First-principles data

crystal	symmetry	case	theory	result
PtAu intermetallic	Pm-3m, cubic	-	AM05	density of electronic states g(E) within roughly 0.2 eV on either side of the Fermi level 0.763 states/eV per atom; Fermi-surface average of vF 4.782 10⁵ m/s
HfCu intermetallic	P4/nmm, tetragonal	on the lattice of HfPd	DFT (PBEsol)	density of electronic states g(E) within roughly 0.2 eV on either side of the Fermi level 0.558 states/eV per atom; Fermi-surface average of vF 4.485 10⁵ m/s
BaSc₂AgZn intermetallic	I4mm, tetragonal	-	r²SCAN+D3(BJ)+SOC	density of electronic states g(E) within roughly 0.2 eV on either side of the Fermi level 1.077 states/eV per atom
Ti₂V₃Pd intermetallic	R-3m, rhombohedral	on the lattice of Ti2V3Ni	r2SCAN meta-GGA	density of electronic states g(E) within roughly 0.2 eV on either side of the Fermi level 0.805 states/eV per atom
W₃V intermetallic	Cmcm, orthorhombic	-	HISS	density of electronic states g(E) within roughly 0.2 eV on either side of the Fermi level 0.304 states/eV per atom
Fe₂CoPt₃ intermetallic	P2/m, monoclinic	-	r²SCAN+rVV10	density of electronic states g(E) within roughly 0.2 eV on either side of the Fermi level 0.598 states/eV per atom; spin polarisation of the electronic states near the Fermi level -56.78 %; maximum spin magnetic moment on a single atom 3.324 Bohr magnetons
B2 AuMg	Pm-3m	-	WC	density of electronic states g(E) within roughly 0.2 eV on either side of the Fermi level 0.280 states/eV per atom; Fermi-surface average of vF 13.66 10⁵ m/s
rubidium sodium cadmium fluoride RbNaCdF₆	P312, trigonal	+3% shear strain between [11-20] and [0001]	DFT (PBEsol)	density of electronic states g(E) within roughly 0.2 eV on either side of the Fermi level 1.216 states/eV per atom; strain energy per atom 0.518 meV atom⁻¹; shear stress 0.290 GPa
Ag₂NaLiZn₂Se₄	C222, orthorhombic	on the lattice of K2NaLiZn2Se4	DFT (PBEsol)	density of electronic states g(E) within roughly 0.2 eV on either side of the Fermi level 0.056 states/eV per atom
titanium tantalum carbide TiTa₂C₂	Immm, orthorhombic	-	HSE06 hybrid DFT	density of electronic states g(E) within roughly 0.2 eV on either side of the Fermi level 0.326 states/eV per atom; isotropic shear modulus μ (Hill approximation) 125.7 GPa; modulus of elasticity (Hill average) 319.8 GPa; Poisson's ratio (Voigt–Reuss–Hill average) 0.272; longitudinal sound speed in the polycrystalline material 5.929 km/s; aggregate shear-wave velocity VS 3.317 km/s
platinum telluride PtTe	R-3m, rhombohedral	-	optB88-vdW	density of electronic states g(E) within roughly 0.2 eV on either side of the Fermi level 0.524 states/eV per atom; Fermi-surface average of vF 7.072 10⁵ m/s
magnesium hafnium carbide MgHf₂C	R3m, rhombohedral	-	HSE06 hybrid DFT	density of electronic states g(E) within roughly 0.2 eV on either side of the Fermi level 0.441 states/eV per atom; Fermi-surface average of vF 4.833 10⁵ m/s
YHfZr₂ intermetallic	Cmmm, orthorhombic	-	DFT (PBEsol)	density of electronic states g(E) within roughly 0.2 eV on either side of the Fermi level 1.446 states/eV per atom; Fermi-surface average of vF 3.926 10⁵ m/s; isotropic shear modulus μ (Hill approximation) 35.70 GPa; modulus of elasticity (Hill average) 93.40 GPa; ħω_p (directional average) 5.553 eV; ρ × λ (directional average) 7.094 10⁻¹⁶ Ω m²
ZrNiZnAl intermetallic	P-3m1, trigonal	-	r2SCAN meta-GGA	density of electronic states g(E) within roughly 0.2 eV on either side of the Fermi level 0.451 states/eV per atom
NbW2Mo5	I4/mmm	-	MS-PBEl	density of electronic states g(E) within roughly 0.2 eV on either side of the Fermi level 0.523 states/eV per atom
V5Mo	P-3m1	+1.2% biaxial strain in the (0001) plane	DFT (PBEsol)	density of electronic states g(E) within roughly 0.2 eV on either side of the Fermi level 1.381 states/eV per atom; average in-plane normal stress (+ tensile, − compressive) 1.697 GPa
tantalum titanium silicide TaTiSi	I4/mmm, tetragonal	-	DFT (PBEsol)	density of electronic states g(E) within roughly 0.2 eV on either side of the Fermi level 0.603 states/eV per atom; isotropic shear modulus μ (Hill approximation) 90.19 GPa; modulus of elasticity (Hill average) 233.1 GPa; elastic tensor component C11 250.4 GPa; elastic tensor component C12 173.1 GPa; elastic tensor component C13 118.8 GPa
YZrPt intermetallic	P4/nmm, tetragonal	-	HSE06 hybrid DFT	density of electronic states g(E) within roughly 0.2 eV on either side of the Fermi level 0.759 states/eV per atom; isotropic shear modulus μ (Hill approximation) 35.70 GPa; modulus of elasticity (Hill average) 95.73 GPa; elastic tensor component C11 153.7 GPa; elastic tensor component C12 56.14 GPa; elastic tensor component C13 78.78 GPa
Cu3Ni3Sn2	Fmmm	-3% biaxial strain in the (100) plane	r2SCAN meta-GGA	density of electronic states g(E) within roughly 0.2 eV on either side of the Fermi level 0.479 states/eV per atom; strain energy per atom 13.77 meV atom⁻¹; average in-plane normal stress (+ tensile, − compressive) -6.149 GPa
α-Pt₂Si	-	-	AM05	density of electronic states g(E) within roughly 0.2 eV on either side of the Fermi level 0.250 states/eV per atom; Fermi-surface average of vF 10.50 10⁵ m/s
NbIrP	P-62m	-	DFT-LDA	density of electronic states g(E) within roughly 0.2 eV on either side of the Fermi level 0.689 states/eV per atom
3R-TaSe₂	R3m, rhombohedral	+4.5% shear strain between [1-100] and [11-20]	HSE06+D3(BJ)	density of electronic states g(E) within roughly 0.2 eV on either side of the Fermi level 0.588 states/eV per atom; Fermi-surface average of vF 3.602 10⁵ m/s; strain energy per atom 8.912 meV atom⁻¹; shear stress 3.075 GPa
hafnium tantalum niobium carbide Hf₂TaNbC₄	Cmmm, orthorhombic	-	HSE12s+SOC	density of electronic states g(E) within roughly 0.2 eV on either side of the Fermi level 0.253 states/eV per atom
Y4Au3Li	P4/mmm	+1.2% biaxial strain in the (001) plane	vdW-DF-C09	density of electronic states g(E) within roughly 0.2 eV on either side of the Fermi level 0.703 states/eV per atom; strain energy per atom 2.580 meV atom⁻¹; average in-plane normal stress (+ tensile, − compressive) 1.484 GPa